Calculated properties

r2SCAN ΔSCF predicts that the nitrogen vacancy next to a hafnium dopant on a silicon site in β-N4Si3 (charge +3, on the N site with 3 Si at 1.73 Å, atom: Hf with 6 N at 1.98 to 2.94 Å, part of the defect) (remark: such values missed their lab check, which had only other elements; the frozen core may make Hf's shifts 10 to 20% too large) has a Hf 4f core-level shift with respect to Hf_Si in the 0 charge state of 2.87 eV, an initial-state term of ΔEB(Hf 4f) (reference: Hf on the Si site, defect charge 0) of 3.05 eV and a Hf 4f XPS shift due to final-state effects (referenced to hafnium substituting for silicon in the 0 charge state) of -0.18 eV.
LC-ωPBE-D3(BJ)/SMD//B3LYP-D4 gives Si–Si bond cleavage in SiHF2-SiH3 (a cluster model of silicon) via acid hydrolysis with aqueous H3O⁺ (3 further explicit waters, etchant at 1 mol/L, associative path) (remark: this method missed its lab check; probably too high, as the hydronium must stay beside the bond) a Gibbs free energy of the reactant complex relative to the separated reactants at 25 °C of 36.5 kJ/mol, a free energy of TS1 (Si–O formation with H transfer) relative to the isolated reactants at 25 °C of 111.3 kJ/mol, a ΔGIM relative to the sum of the isolated reactants (adduct intermediate, T = 25 °C) of 70.9 kJ/mol, a TS2 free energy referenced to the infinitely separated reactants (Si–Si bond rupture and H transfer, 25 °C) of 163.2 kJ/mol and a ΔGPC relative to isolated reactants (T = 25 °C) of -62.5 kJ/mol.
rev-vdW-DF2//r2SCAN+rVV10 predicts that SiHCl3 on unpassivated GaN(10-10) (coverage 1.01 per nm², reacted: split into SiHCl2 (on Ga and N) and Cl (on Ga), 1 Si-Cl bond opened) (remark: not checked against measurements; other products may be lower) has a reaction energy for chemisorption from the gas, with reaction at the surface (negative = exothermic) of -2.81 eV.
r2SCAN predicts that a Zn atom (bonded to 5 O; to 4 O without the defect; 2.64 Å from the defect) at interstitial H (charge -1; as a hydroxyl; nearest metals Zn at 2.5 Å, Zn at 2.6 Å, Zn at 2.6 Å, Zn at 2.7 Å and In at 2.7 Å) in a-In-Zn-O (cation ratio In:Zn = 1:5) (remark: not checked against measurements; a learned potential made the glass; it may ionize in a larger cell; metals trap two of the electrons, and in HSE06 such forms are almost never as stable as charge +1; includes a lasting rearrangement of the glass; without the cell's charged background, about 0.2 eV higher per unit of positive charge; with the core hole its sign may differ) has an initial-state zinc 1s core-electron binding energy minus its mean value in the film without defects of -0.23 eV and an initial-state Zn 1s core-level binding energy shift relative to the same atom in the defect-free structure of -0.08 eV.
r2SCAN+rVV10 predicts that the reaction Ni* + 2 F* + 2 CH3OH(g) → Ni vacancy + Ni(OCH3)2(g) + 2 HF(g) at a top Ni atom (originally bonded to 5 F) on (110) facet of NiF2 (1.20 nm² cell) (remark: this method missed its lab check on which materials etch) has an energy change of the overall reaction per etched atom of 5.90 eV.
RPBE predicts that diffusion of the interstitial B along the Σ5 (210)[001] symmetric tilt grain boundary in fluorite NiSi2 (remark: not checked against measurements; some host atoms leave their sites in the lowest form) has a ΔE_seg (reference: same defect in bulk NiSi2, negative = segregation favored) of -2.96 eV.
LDA on r2SCAN+rVV10 geometries gives a free-standing HfO2 slab (parent phase: tetragonal P42/nmc, orientation: (101), cation layers: 6) (indexed on a 3.6 × 3.6 × 5.2 Å cell, with 2 H2O taken up on each face per 45 Å² cell) (remark: not checked against measurements; it may have no barrier to the lower form; only metastable) an excess energy over the bulk monoclinic (P21/c) polymorph and free H2O molecules at 0 K of 146.5 meV per cation.
PBEsol on HSE06 geometries predicts that a zirconium dopant on an aluminum site next to a lanthanum dopant on an aluminum site in α-Al2O3 (R-3c, #167) (charge -1, spin 1, about C1 symmetry, nucleus: Al with 6 O at 1.83 to 2.03 Å, 3.53 Å from the atom with the most spin) (remark: the isotropic part lacks core polarization) has an a_iso(²⁷Al) of 14.5 MHz and a ²⁷Al anisotropic hyperfine constant b (A∥ = a + 2b) of 0.66 MHz.
rev-vdW-DF2 predicts that the bond scission of adsorbed CH3C(CH2)O that gives CH3C(CH)O* and H* on platinum (111) (remark: not checked against measurements) has an energy of reaction with all species adsorbed separately of -0.17 eV.
optB86b-vdW on r2SCAN geometries gives V migration by the vacancy mechanism in HfN (Fm-3m) (on Hf's site, paired with a vacancy of Hf) (remark: not checked against measurements) an impurity–vacancy binding energy (positive if attractive) of 0.11 eV.
rev-vdW-DF2 predicts that loss of one I atom from adsorbed SiI3CH3 to the surface, forming SiI2CH3* and I*, on Si-terminated Mo5Si3(110) (remark: DFT didn't follow the whole path) has a dTS(Si-I), breaking bond of 2.72 Å, a transition-state imaginary-mode wavenumber with immobile slab atoms, sign dropped of 31 cm^-1, a net atomic Bader charges summed over the adsorbate in the transition state of -0.10 e and a zero-point energy correction to the forward activation energy of -0.01 eV.
r2SCAN gives a Zn atom (bonded to 4 O; 3.21 Å from the defect) at interstitial H (charge -1; as H on metal; nearest metals Ga at 1.8 Å, In at 1.9 Å, Ga at 2.8 Å, Ga at 3.0 Å and Zn at 3.2 Å) in amorphous indium gallium zinc oxide with an atomic ratio of In:Ga:Zn = 1:4:1 (remark: such values missed their lab check; a learned potential made the glass; usually not the lowest form at this charge) a zinc-67 quadrupolar coupling C_Q of 20.1 MHz and an EFG asymmetry parameter η of 0.52.
HSE06 predicts that a zinc dopant on an aluminum site next to a carbon dopant on a nitrogen site in wurtzite AlN (P63mc, #186) (charge -1, spin 1/2, about C3v symmetry) has a spin population summed over all Al atoms of 0.05 electrons, a spin population summed over all C atoms of 0.60 electrons, a spin population summed over all N atoms of 0.24 electrons and a spin population summed over all Zn atoms of 0.11 electrons.
RPBE//rev-vdW-DF2 predicts that the reaction Ir(CH3C(O)CHC(CH2)O)(C2H4)2* → Ir(C2H4)2* + CH3C(O)CHC(CH2)O* on Ir(100) (remark: this method puts whole depositions too far uphill; a bond is so stretched that an adsorbate may be little more than its pieces) has an energy of reaction with all species adsorbed separately of -0.58 eV.
HISS predicts that a copper dopant on a lanthanum site in hexagonal La2O3 (net spin 0 μB at charge 0 and 1 μB at charge -1) (remark: it has rearranged away from the named sites; such values missed their lab check) has an emission bandwidth at 0 K for electron capture by a center of charge 0 of 0.60 eV.
rev-vdW-DF2 gives the dissociation step *CH3OH → *CH3 + *OH on the (110) facet of CoSi2 terminated by both Co and Si a dTS(C-O), breaking bond of 2.21 Å, a transition-state imaginary-mode wavenumber with immobile slab atoms, sign dropped of 338 cm^-1, a net atomic Bader charges summed over the adsorbate in the transition state of -0.53 e and a zero-point energy correction to the forward activation energy of -0.18 eV.